Simulation summary

Task: estimate the PBEsol on rescaled r²SCAN geometries result for the Cu-C pair (Cu on Ru's site and interstitial C) in Ru (P63/mmc) (96-site supercell, 1.96 Å apart, sharing 4 host neighbours, C beside 5 Ru) (remark: not checked against measurements).
Answer: binding energy (positive for attraction) 0.186 eV